With r²SCAN+rVV10, we obtain for rocksalt MgO with 1 Sc_Mg and 1 N_O per 16 f.u. (lowest-energy arrangement identified, zero stress, space group I4mm) (remark: not checked against measurements) a share of N in the valence band edge of 0.55, a share of O in the valence band edge of 0.32, a share of Sc in the valence band edge of 0.07, a share of Mg in the valence band edge of 0.06, a share of O in the conduction band edge of 0.48 and a share of Mg in the conduction band edge of 0.47.